{"compound": "Zr3BSe2", "space_group": "P6_3/mmc", "method": "phonons alone in r2SCAN, at 300 K", "mean free path of electrons at 300 K in r2SCAN [nm]": 9.3}
{"compound": "AlBe2F7", "space_group": "C2", "method": "r2SCAN", "shear modulus [GPa]": 49, "Young's modulus [GPa]": 121}
{"compound": "Zn8Cd9Ca2", "space_group": "R-3m", "method": "r2SCAN", "density [g/cm³]": 7.13, "cohesive energy [eV/atom]": 1.44, "states at Fermi level [per eV per atom]": 0.341}
{"compound": "NiMgO2", "space_group": "R-3m", "method": "r2SCAN, at 300 K with vibrations", "volume at 300 K with vibrations by r2SCAN [Å³ per atom]": 9.30}
{"compound": "NiGe2SiO7", "space_group": "P1", "method": "PBEsol", "bulk modulus [GPa]": 151}
{"compound": "Ta3V3C", "space_group": "P4/mmm", "method": "r2SCAN", "shear modulus [GPa]": 49, "Young's modulus [GPa]": 135}
{"compound": "Sc3B4O", "space_group": "R-3m", "system": "spin-orbit: if heavy", "method": "phonons alone in r2SCAN, at 300 K", "phonon-limited resistivity at 300 K [μΩ cm]": 18.90, "mean free path of electrons at 300 K in r2SCAN, with any correction for spin-orbit coupling [nm]": 11.1}
{"compound": "InNaCl2", "space_group": "Cm", "method": "r2SCAN+rVV10", "formation energy [eV per atom]": -1.52}
{"compound": "NbAgCs2Te4", "space_group": "P-1", "system": "temperature: 300", "method": "Boltzmann equation in PET-MAD, on a structure that the potential relaxed and DFT didn't", "mean lattice thermal conductivity at 300 K by the Boltzmann equation in a learned potential [W/(m K)]": 0.24, "lattice thermal conductivity in its best direction at 300 K by the Boltzmann equation in a learned potential [W/(m K)]": 0.26, "lattice thermal conductivity in its worst direction at 300 K by the Boltzmann equation in a learned potential [W/(m K)]": 0.22, "ratio of the best direction's lattice thermal conductivity to the worst's at 300 K by the Boltzmann equation in a learned potential": 1.19, "mean lattice thermal conductivity with one isotope of each element at 300 K by the Boltzmann equation in a learned potential [W/(m K)]": 0.24, "mean width of the phonons, as a share of their frequency, at 300 K by the Boltzmann equation in a learned potential [%]": 5.42}
{"compound": "Cu2SnBi6", "space_group": "R-3m", "method": "r2SCAN+rVV10", "volume [Å³ per atom]": 30.0}
{"compound": "InCd2AgS4", "space_group": "Cm", "method": "Boltzmann equation in r2SCAN+rVV10", "share of the lattice thermal conductivity that is tunnelling between modes at 300 K by the Boltzmann equation in r2SCAN [%]": 9.47, "ratio of the best direction's lattice thermal conductivity to the worst's at 300 K by the Boltzmann equation in r2SCAN": 1.59, "lattice thermal conductivity in its worst direction at 300 K by the Boltzmann equation in r2SCAN [W/(m K)]": 0.95, "mean width of the phonons, as a share of their frequency, at 300 K by the Boltzmann equation in r2SCAN [%]": 3.31, "mean lattice thermal conductivity at 300 K by the Boltzmann equation in r2SCAN [W/(m K)]": 1.14}
{"compound": "Zn2Co2Ca", "space_group": "I4/mmm", "method": "r2SCAN", "formation energy [eV per atom]": 0.10}